| Crystal | Symmetry | System | Method | Result |
|---|---|---|---|---|
| W3TiP4 | Pm, monoclinic | - | Eliashberg theory (on r2SCAN's linear response, with PBEsol's spin-orbit correction) | intrinsic coherence length ξ0 (r²SCAN, SOC-corrected where applicable) 26 nm; product λ⟨ω²⟩ of EPC constant and mean square phonon frequency in r2SCAN, with any SOC correction 452 meV²; α²F-weighted log-average phonon energy from r2SCAN, including any correction for SOC 9.9 meV |
| dipotassium sulfide | Fm-3m, cubic | - | r2SCAN+rVV10 | bulk modulus B 21 GPa |
| Y2AuGa3 | P3m1 | - | r2SCAN | atomic volume 20.7 Å³ per atom |
| AlZr4C3 | P6_3/mmc, hexagonal | - | r2SCAN | ρ 5.81 g/cc; energy above the convex hull of competing phases 17 meV/atom; cohesive energy Ec 7.04 eV atom⁻¹; density of states at the Fermi level 0.18 per eV per atom |
| BaSb2O7B2 | P6_3/m, hexagonal | - | r2SCAN+rVV10 | bulk modulus B 55 GPa |
| Ta3Bi2S6 | P6_3/mcm, hexagonal | - | r2SCAN+rVV10 | atomic volume 22.4 Å³ per atom |
| Ti2SiC MAX phase | - | - | r2SCAN | current spin polarization (I_maj − I_min)/(I_maj + I_min) 0.00 %; lowest intraband plasma frequency over all polarization directions 4.52 eV; maximum directional plasma frequency ωp,max 4.90 eV; ρλ 12.8 10⁻¹⁶ Ω m²; best-axis ρλ product 12.6 10⁻¹⁶ Ω m²; resistivity × electron MFP, worst axis 12.9 10⁻¹⁶ Ω m² |
| In3Pd2La3(10-10) slab | P-62m, hexagonal | - | r2SCAN | surface formation energy 0.97 J m⁻² |
| MgZr4N5 | I4/m | (001) surface | r2SCAN | workfunction 2.02 eV |
| monazite-type praseodymium vanadate | - | - | r2SCAN | r2SCAN-BTE phonon thermal conductivity at room temperature, maximised over all directions 2.69 W/m·K |
| V2TiO4 | Cmmm, orthorhombic | temperature: 300 | Boltzmann equation in r2SCAN+U | average frequency-normalised phonon broadening at room temperature at the r2SCAN+U level 3.2 %; proportion of κ_lat carried by intermode tunnelling at room temperature calculated with r2SCAN+U 2.34 % |
| BaCaGe | Pnma | - | TASK | calculated offset of the lowest direct gap above the band gap from the TASK meta-GGA 0.00 eV |